formula; symmetry; system; functional; remark; result
α-cristobalite SiO2(101) with single silanols (one OH per surface Si) at 4.9 per nm²; -; "reaction O-GaMe2* + H2O → O-GaMe(OH)* + CH4 (co-reactant's ligand exchange; following O-H* + GaMe3 → O-GaMe2* + CH4; the grafted Ga is bonded to one O and one OH of the surface), 1.63 nm² simulation cell"; transition-state theory on ωB97M-V//r2SCAN+rVV10; r2SCAN+rVV10 missed its lab check on barriers; "log₁₀ of the first-order rate constant for reaction from the adsorbed state, in s⁻¹, at 300 °C 0.1; log₁₀ of the first-order rate constant for reaction from the adsorbed state, in s⁻¹, at 400 °C 1.8"
interstitial B atom at the coincidence interface formed by the Al3Sc(111) and Ru(0001) surfaces; -; one impurity atom per 0.87 nm², near-coincidence match of 3:13 surface cells, in-plane rotation 16.1°, misfit accommodated by straining the ruthenium 2.7% and 2.7%; r2SCAN; "not checked against measurements; an idealized interface, with no sites tried inside the Ru"; minimum segregation energy over all sites, referenced to an interstitial site in bulk Al3Sc (negative = attractive) -1.38 eV
wurtzite-type GaN containing Hf at 6.25% of cation sites and charge-balancing cation vacancies at 2.08% of cation sites; -; fully relaxed Ga44Hf3N48 supercell, one special quasi-random structure; r2SCAN+rVV10; -; "mean atomic charge of Ga from Bader analysis 1.67 e; mean atomic charge of Hf from Bader analysis 2.36 e; mean atomic charge of N from Bader analysis -1.67 e"
a-In–Ga–Zn–O with cation ratio In:Ga:Zn = 2:1:1; -; "O atom (bonded to 2 In, 1 Ga and 1 Zn; 2.63 Å from the defect) at an O vacancy (charge +2; the missing O was bonded to 2 In and 2 Ga; nearest metals In at 2.2 Å, In at 2.5 Å, Ga at 2.5 Å, Ga at 2.6 Å and In at 3.0 Å)"; HSE06 on r2SCAN geometries; "such values missed their lab check; a learned potential made the glass; includes a lasting rearrangement of the glass"; ¹⁷O quadrupole coupling C_Q (eQV_zz/h) -3.71 MHz
H-terminated Si(111) (one H per surface Si) after addition of 1.7 HCl per nm²; -; recoil ejection of Cl from the surface, individual trajectory of chlorine recoiling perpendicularly outward from 0.26 Å below the slab's highest atom, initial kinetic energy 4.911 eV, 1 Cl–Si bond to the surface, 0 K, 1.15 nm² cell; r2SCAN molecular dynamics; -; "displacement of Cl along the outward surface normal after 10.28 fs 0.51 Å; displacement of Cl along the outward surface normal after 22.83 fs 1.04 Å; displacement of Cl along the outward surface normal after 38.23 fs 1.55 Å; displacement of Cl along the outward surface normal after 55.83 fs 2.01 Å; displacement of Cl along the outward surface normal after 80.03 fs 2.51 Å"
hydroxyl-terminated m-HfO2 (-111), 2.3 terminal plus 2.3 bridging OH per nm², at a HF coverage of 3.1 per nm²; -; in-plane supercell area: 1.31 nm2; r2SCAN+rVV10; -; broken backbonds per supercell 0.0
the gas-phase dissociation InH3(CO) → InH2(CO) + H; -; -; r2SCAN-D4//ωB97X-D3(BJ); not checked against measurements; bond dissociation energy (BDE) at 0 K 2.93 eV
reactant complex for HfI4 + Si(NH2)(OSiH3)3 → Hf(NHSi(OSiH3)3)I3 + HI in the gas phase; -; "singlet; second reactant: a molecular model of an amino group on oxide; surface modeled: silicon oxynitride"; ωB97M-V//ωB97X-D3(BJ); not checked against measurements; enthalpy change from the free reactants at 298 K -128.3 kJ/mol
the reaction Si3H8* + Cl* → SiH3SiH2SiH2* + HCl* on Si-terminated TaSi2(10-12); -; -; rev-vdW-DF2; "this method missed its lab check; only an estimate, as no saddle converged; the top lies below the separated reactants or products"; ΔE‡ from the separately adsorbed reactants 0.45 eV
the gas-phase dissociative electron attachment e⁻ + ReI3 → ReI2 + I⁻; -; -; ωB97M-V//ωB97X-D3(BJ); not checked against measurements; thermochemical threshold at 0 K -0.92 eV
isolated neutral K–Ba atom pair; -; lowest-lying state found, unrestricted orbitals; scalar-relativistic PBE0; unlike r2SCAN's; "excess of α over β electrons at an interatomic distance of 0.3 Å 3; excess of α over β electrons at an interatomic distance of 1.4 Å 1"
fluorinated wurtzite ZnO(0001) (5.6 bridging F/nm²) after substitution of 5.5 O/nm² by 2 F each; -; in-plane supercell area: 1.08 nm2; r2SCAN+rVV10; the polar slab has an unscreened field; vacuum level shift relative to the unmodified surface, referenced to the electrostatic potential deep in the slab 0.98 eV
CH3CH2O adsorbed on Ru(0001) precovered with 1.9 (EtCp) per nm²; -; 1.59 nm² cell; RPBE//rev-vdW-DF2; the same calculation in rev-vdW-DF2 missed its lab check on clean surfaces; ΔE_form with CH4, H2O and H2 gases as the energy reference 2.08 eV
anatase TiO2 with 1 Ca for Ti and 1 O vacancy in 12 formula units; -; lowest arrangement found, stress-free, space group Cm, the ideal anatase cell's axes a ≤ b; PBEsol; the same calculation in PBEsol on the r2SCAN+rVV10 structure missed its lab check; "high-frequency dielectric constant along a 5.90; ε∞ (E ∥ b) 6.18; high-frequency dielectric constant along c 5.78"
monolayer MoS2; -; etch step ClF3(g) → ClF2 (near the surface, with no covalent bond to it) + F (on 1 S), where the ClF2 is held as an anion (ClF3 breaking its Cl-F bond), in-plane supercell area: 1.40 nm2; transition-state theory on rev-vdW-DF2//r2SCAN+rVV10; not checked against measurements; "log10 of the pseudo-first-order rate constant in s⁻¹ per free site, from the gas at 1 Torr and 25 °C 4.6; log10 of the pseudo-first-order rate constant in s⁻¹ per free site, from the gas at 1 Torr and 250 °C 3.6; log10 of the pseudo-first-order rate constant in s⁻¹ per free site, from the gas at 1 Torr and 600 °C 3.2; log10 of the first-order rate constant in s⁻¹ for reaction of the adsorbed reactant at 25 °C 9.6; log10 of the first-order rate constant in s⁻¹ for reaction of the adsorbed reactant at 250 °C 10.9; log10 of the first-order rate constant in s⁻¹ for reaction of the adsorbed reactant at 600 °C 11.6"
random wurtzite Ga0.5In0.5N alloy; -; -; r2SCAN; -; "lattice constant a 3.363 Å; lattice constant c 5.445 Å; ⟨r_Ga-N⟩, mean bond length 1.970 Å; ⟨r_In-N⟩, mean bond length 2.146 Å"
MgO (magnesium oxide); Fm-3m; interstitial platinum (Pt(i)); HSE06; "a lower state may be missing; the guest may have taken a host atom's site; a further charge may be stable; this method missed its lab check"; highest stable charge state 4 e
W (110), bare; -; reaction MoCl5 → MoCl4* + Cl*, 1.13 nm² periodic slab model; rev-vdW-DF2//r2SCAN+rVV10; "r2SCAN+rVV10 missed its lab check on barriers; a lower, reacted state exists; its electronic state is in doubt"; ΔE‡ (from the adsorbed state) 0.05 eV
a-Ta2O5 (4.7 OH/nm²); -; "HfCl4 adsorbed on a full inhibitor layer of acetylacetone (enol) (bound by Hacac + OH* → C5H7O2* + H2O; 3.1 per nm²), less one molecule per cell,, cell footprint 1.27 nm², gas pressure set to 10 Pa"; transition-state theory on rev-vdW-DF2//r2SCAN+rVV10; "not checked against measurements; one patch of a glass that a learned potential made; the slab has a lower form; with estimated vibrations"; base-10 logarithm of the equilibrium fractional coverage of the intact adsorbate at 250 °C, without reactions 0.0
CaCu2Si2; I4/mmm; averaged over orientations, single crystal with fully diffuse surfaces; PBEsol + a Boltzmann size-effect model; "not checked against measurements; its bulk resistivity comes from a calculation that missed its lab check"; "ρ_film (5 nm, 295 K) 19.7 μΩ-cm; ρ_film (10 nm, 295 K) 14.3 μΩ-cm; ρ_film (20 nm, 295 K) 11.3 μΩ-cm; ρ_film (50 nm, 295 K) 9.51 μΩ-cm"
SiHCH3(ads) → CH3(ads) + SiH(ads) on Co(0001); -; -; rev-vdW-DF2; -; "C-Si bond length in the transition state (breaking bond) 2.29 Å; imaginary frequency of the transition state (magnitude, rigid slab) 206 cm⁻¹; Q_ads^TS (Bader, net) 0.21 e; zero-point vibrational energy correction to the forward reaction barrier -0.01 eV"
ScGe2 (scandium germanide); Cmcm; -; RPBE + Boltzmann transport; the same calculation in r2SCAN missed its lab check; "ρph along the a axis at 673 K 48.9 μΩ-cm; ρb(673 K), phonon-limited 70.0 μΩ-cm; electron-phonon resistivity at 673 K along [001] 33.6 μΩ-cm; phonon-limited electrical resistivity at 673 K, averaged over directions 46.5 μΩ-cm"
gaseous SiH3(StBu); -; name: (tert-butanethiolato)silane; B2GP-PLYP-D3(BJ)//ωB97X-D3(BJ); not checked against measurements; "vertical ionization potential 8.86 eV; IP_ad 8.57 eV"
monoclinic ZrO2; P21/c; Li on Zr's site, net spin 1 μB at charge 0 and 0 μB at charge -1; DD-r2SCAN; -; "generalized coordinate change ΔQ, charge states 0/-1 3.00 amu^½ Å; largest atom displacement on changing charge state, 0/-1 0.32 Å"
sinoite (Si2N2O); -; vacancy on the silicon sublattice (VSi), charge -3, spin 1/2, about C1 symmetry, nucleus: N with 2 Si at 1.65 to 1.67 Å, with the most spin; DD-PBE0 on HSE06 geometries; -; "¹⁴N isotropic hyperfine coupling constant 42.8 MHz; b(¹⁴N) in A∥ = a + 2b 35.2 MHz; ¹⁴N quadrupole coupling constant e²qQ/h 4.87 MHz; local spin population from Voronoi analysis 0.733 electrons"
O-vacancy defect in low-density a-InGaZnO4 (5.24 g cm⁻³); -; average over sites; HSE06 + transition-state theory with r2SCAN prefactors; "a learned potential made the glass; not checked against measurements"; "log10(rate/s⁻¹) at T = 100 °C, vacancy migration by the lowest-barrier single hop, charge +2 3.5; log10(rate/s⁻¹) at T = 250 °C, vacancy migration by the lowest-barrier single hop, charge +2 6.3; log10(rate/s⁻¹) at T = 400 °C, vacancy migration by the lowest-barrier single hop, charge +2 7.8"
Li2PdAl; F-43m; -; RPBE; not checked against measurements; ρ₀λ product (constant mean free path approximation) 8.52 ×10⁻¹⁶ Ω m²
substrate-free (100) film of beta-Ga2O3 (C2/m) made up of 6 cationic layers; -; 2×1 slab with H2O adsorbed on both sides, 4 per 35 Å² on each, indexed to a 12.2 × 3.0 × 5.8 Å cell; LDA on r2SCAN+rVV10 geometries; the same calculation in r2SCAN+rVV10 missed its lab check; "surface energy σ (mean of both faces, relative to the crystal and free H2O at 0 K) -1.15 J/m2; [E(slab + n H2O) − E(bare slab) − n E(H2O)]/n -1.063 eV"
gas-phase reaction S(OiPr)2 → S(OH)(OiPr) + propene; -; -; transition-state theory on ωB97M-V//PBE0-D3(BJ); not checked against measurements; "log10 of the high-pressure-limit unimolecular rate constant k∞ in s⁻¹ at 200 °C -12.1; log10 of the high-pressure-limit unimolecular rate constant k∞ in s⁻¹ at 300 °C -7.5; log10 of the high-pressure-limit unimolecular rate constant k∞ in s⁻¹ at 400 °C -4.3"
the aqueous equilibrium [TaF5(OH)]⁻ ⇌ [TaOF5]²⁻ + H⁺; -; -; ωB97M-V/SMD//B3LYP-D4 with no outer waters and a literature proton hydration energy; "this method missed its lab check; the method's mean absolute error on like measurements is 4.1 log units"; "−log₁₀ Ka (T = 25 °C) 7.4; ΔrG° at 25 °C 42.1 kJ/mol"
a-In–Ga–Zn–O with cation ratio In:Ga:Zn = 5:1:3; -; "hydroxyl's O at interstitial H (charge -1; with two electrons trapped on metals)"; LAK ΔSCF on r2SCAN geometries; "a learned potential made the glass; without the cell's charged background, about 0.2 eV higher per unit of positive charge; most sites may ionize in a larger cell; some sites aren't minima in HSE06; most sites include a lasting rearrangement of the glass; most sites are probably less stable than at charge +1"; "O 1s core-level shift (CLS) averaged over 16 sites and referenced to the mean O binding energy in the defect-free film 1.27 eV; O 1s core-level binding energy shift relative to the O average in the defect-free film (minimum over 16 sites) 0.35 eV; O 1s core-level binding energy shift relative to the O average in the defect-free film (maximum over 16 sites) 2.14 eV; mean O 1s binding-energy shift of the 6 sites coordinated by 2 In and 1 Zn, referenced to the mean for O in the defect-free film 1.11 eV; avg. ΔBE(O 1s) (3 sites bonded to 3 In, vs. mean O BE of the defect-free film) 1.17 eV"
the gas-phase protolysis Al(CH3)3 + CH3OH → Al(CH3O)(CH3)2 + CH4; -; -; r2SCAN-D4//ωB97X-D3(BJ); -; enthalpy of reaction at 298 K -150.0 kJ/mol